Simulation summary

| Crystal | Case | Method | Remark | Result |
|---|---|---|---|---|
| YB₁₂ in contact with Ga₂AsP(110) | - | r²SCAN with HSE06 band edges | this method failed its lab check | n-SBH 0.74 eV; p-SBH 1.07 eV |
| ZnSnP₂(100)/GaAs(100), fit 2 | - | r²SCAN+rVV10 | - | work of separation per unit interface area 2.13 J/m²; minimum film–substrate interatomic distance 2.37 Å; interfacial dipole shift -0.51 eV |
| a-Sc₀.₆Hf₀.₄O₁.₇ on top of GaN | - | r²SCAN with hybrid band edges | a learned potential made the glass | hole barrier height 1.157 eV |
| TaSi₂(0001)/RbYS₂(0001) | - | r²SCAN+rVV10 | - | shortest distance across the interface 3.49 Å; interface dipole potential step ΔV 2.36 eV |
| film of CuInSe₂(110) on AlInP₂(112) [zincblende (110)], fit 2 | - | hybrid DFT (HSE06) | not checked against measurements | valence band offset (CuInSe₂ relative to AlInP₂) 0.37 eV; conduction band offset (CuInSe₂ relative to AlInP₂) -1.08 eV |
| ilmenite-type CaSnO₃(0001)/K₂MgH₄(001) | - | r²SCAN+rVV10 | - | work of separation per unit area 0.58 J/m²; shortest distance across the interface 2.28 Å; interface dipole potential step ΔV -0.94 eV |
| junction between MgZnO (Mg content 25%) and Mg₀.₁₂₅Cd₀.₁₂₅Zn₀.₇₅O on a (101̄0) GaN substrate | - | HSE06 with spin–orbit coupling | - | conduction band offset (Mg₀.₁₂₅Cd₀.₁₂₅Zn₀.₇₅O relative to Mg₀.₂₅Zn₀.₇₅O) -0.434 eV; calculated band gap of Mg₀.₂₅Zn₀.₇₅O 3.029 eV; calculated band gap of Mg₀.₁₂₅Cd₀.₁₂₅Zn₀.₇₅O 2.411 eV |
| Pnma MoO3(100) on Pm-3m PbTiO3(110) | - | r²SCAN+rVV10 with HSE06 band edges | - | valence band offset (MoO₃ relative to PbTiO₃) -2.84 eV; conduction band offset (MoO₃ relative to PbTiO₃) -2.35 eV |
| Ti5Si3 on Si(111) | - | DFT (r2SCAN) | - | interfacial energy per unit area (γ_int) 1.16 J/m² |
| hexagonal NbN(101̄1)/Cs₂S₃(010) | - | r²SCAN+rVV10 | - | shortest distance across the interface 2.39 Å; interface dipole potential step ΔV 2.21 eV |
| La_Ni substitutional defect at the interface between NiSi(100) and Si(111) | 1.3×10¹⁴ cm⁻² | hybrid DFT (HSE06) | another sort of site lies lower; the contact is strongly strained; an idealized interface; the same calculation in r2SCAN failed its lab check | energy for Si-site substitution in the second atomic layer of Si with respect to the main interfacial site -0.86 eV; interface Ni-site substitution energy relative to the main interface site -0.02 eV; ΔE vs. main interface site (Ni site, NiSi atomic layer 4) 0.00 eV; energy change on moving the impurity from the main interface site to the Ni site in the bulk of NiSi 2.43 eV |
| a-ZrO₂ with a crystalline PdRe overlayer | - | DFT (r2SCAN) | a learned potential made the glass; this method failed its lab check | effective work function 4.364 eV |
| BaSrTi₂O₆(100) [perovskite (110)]/YFeO₃(001) | - | r²SCAN+rVV10 | - | work of separation per unit area 2.72 J/m²; shortest distance across the interface 2.01 Å; interface dipole potential step ΔV -0.19 eV |
| KBr(110) (rock salt structure)–Rh(001) interface | - | r²SCAN+rVV10 with HSE06 band edges | - | n-SBH 2.24 eV |
| film of InP(110) on ZnGa₂O₄(110) | - | r²SCAN+rVV10 with HSE06 band edges | - | valence band offset (InP relative to ZnGa₂O₄) 2.44 eV; conduction band offset (InP relative to ZnGa₂O₄) -0.60 eV |
| hexagonal La(0001)/BaZnO₂(101̄0) | - | r²SCAN+rVV10 | this method failed a lab check: work of separation | work of separation per unit area 2.66 J/m² |